DFT results

Ni6Cu3GaSi2 [P-3m1]
functional: r2SCAN meta-GGA
density: 8.45 g/cm^3
E_compound − E_competing phases: 61 meV/atom
cohesion energy: 4.61 eV per atom
DOS at E_F: 0.47 per eV per atom

hexagonal barium arsenide (BaAs) [P-62m]
functional: r2SCAN meta-GGA
net magnetic moment μ: 0.00 μB per atom

triclinic gadolinium copper gold oxide (Gd7Cu16AuO32) [P1]
functional: r2SCAN+U
bulk modulus K: 161 GPa

monoclinic lutetium hafnium vanadium oxide (Lu3HfV4O12) [P21/m]
functional: r2SCAN meta-GGA
max. atomic moment: 1.72 μ_B
μ_0M_s: 0.48 T
absolute spin polarisation at the Fermi level: 100 %
ferromagnetic stabilization energy relative to the lowest competing magnetic order: 11 meV per magnetic atom

breithauptite (NiSb)
functional: r2SCAN, with the LDA for the positron
bulk positron lifetime: 147 ps

orthorhombic titanium zinc oxide (Ti3ZnO) [Cmcm]
functional: r2SCAN meta-GGA
bulk modulus K: 159 GPa

(20-21) hexagonal TaHfCN surface [P63mc]
functional: r2SCAN meta-GGA
specific surface energy: 2.63 J/m²

orthorhombic Cr7YCa7SiO32 [I222]
functional: r2SCAN+U
bulk modulus K: 85 GPa

tetragonal strontium palladium sulfide (SrPdS2) [I41/amd]
functional: G0W0 with spin-orbit coupling
computed E_gap: 1.85 eV

tetragonal aluminum tungsten oxide (AlW2O6) [P42/mnm]
functional: r2SCAN meta-GGA
computed E_g^dir: 0.27 eV

trigonal scandium indium iodide (ScInI6) [P-31m]
functional: r2SCAN meta-GGA
heat of formation: -1.00 eV per atom

rhombohedral Zr8NiAs4Te8 [R3m]
functional: r2SCAN meta-GGA
net magnetic moment μ: 0.00 μB per atom

monoclinic Ga2Ge2O7 [C2/m]
functional: r2SCANh
computed E_g^dir: 4.47 eV
computed band gap with SOC: 4.35 eV
density: 5.38 g/cm^3
E_compound − E_competing phases: 83 meV/atom

cubic Cu6Ba8I2O15 [Fm-3m]
functional: r2SCAN+U
max. atomic moment: 0.54 μ_B
μ_0M_s: 0.00 T

triclinic gadolinium yttrium oxide (Gd4Y12O23) [P1]
functional: HSE06 hybrid DFT
computed E_gap: 1.71 eV

tetragonal GaTlNaKF6 [P42/mmc]
functional: r2SCAN meta-GGA
V/N: 14.3 Å³/atom

hexagonal lanthanum vanadium oxide (LaV3O9) [P63/m]
functional: r2SCAN meta-GGA
density: 3.37 g/cm^3
E_compound − E_competing phases: 98 meV/atom
cohesion energy: 6.10 eV per atom

Ti2Co2Au2Al [I4/mmm]
functional: r2SCAN meta-GGA
bulk modulus K: 150 GPa

monoclinic HgAgYCaO4 [P2/m]
functional: r2SCAN meta-GGA
net magnetic moment μ: 0.00 μB per atom

orthorhombic intermetallic Ca4Cu3Ga [Amm2], element: H
functional: r2SCAN meta-GGA
avg. E_bind of interstitial H: 0.540 eV per atom
ΔV/V_0 on H insertion: 3.9 %
moles of H atoms taken up per mole of host formula units: 4
energy above competing phases after full H insertion: 159 meV/atom

Mo2ReAl [Fm-3m], (210) surface
functional: r2SCAN meta-GGA
specific surface energy: 2.67 J/m²

hexagonal hafnium titanium nitride (HfTi2N3) [P63/mmc]
functional: r2SCAN meta-GGA
modulus of elasticity in shear: 186 GPa
modulus of elasticity in tension: 457 GPa

rhombohedral As2Te2Se [R-3m]
functional: HSE06 hybrid DFT
computed E_g^dir: 0.76 eV
computed band gap with SOC: 0.51 eV
measured: As2Te2Se (amorphous): optical gap 0.83 eV (298 K, glass; edge at 15% transmission, 0.178 cm thick (absorption about 8 cm-1), optical transmission)

Ce2Mo3O12 [C2/c]
functional: r2SCAN meta-GGA
density: 5.00 g/cm^3
E_compound − E_competing phases: -16 meV/atom
cohesion energy: 6.17 eV per atom
measured: Ce2Mo3O12 (tetragonal, I41/a): density 4.83 g/cm³ (298 K)